Simulation summary

HSE run on 4H-carborundum, (C_Si–B_Si) defect complex, energetically preferred configuration in each charge state (remark: the pair may not be bound; not checked against measurements) finished: relaxation volume (charge -1, Fermi level at the valence band top) = -16.1 Å³, relaxation volume (charge -1, Fermi level at the conduction band bottom) = -16.5 Å³, slope of the formation energy with tensile biaxial strain in the (001) plane (charge -1, Fermi level at the valence band top) = 461 meV/%, slope of the formation energy with tensile strain under uniaxial stress along [100] (charge -1, Fermi level at the valence band top, minimum over orientations) = 181 meV/%, slope of the formation energy with tensile strain under uniaxial stress along [100] (charge -1, Fermi level at the valence band top, maximum over orientations) = 185 meV/%
HSE06 on r2SCAN geometries run on amorphous InGaO_x (In/Ga = 1/1), Ga atom (bonded to 4 O at 1.80 to 1.85 Å), defect-free, melt-quenched sample 6 (remark: such values missed their lab check; a learned potential made the glass; the sign means little, as η is near 1) finished: quadrupole coupling C_Q of ⁷¹Ga = 10.6 MHz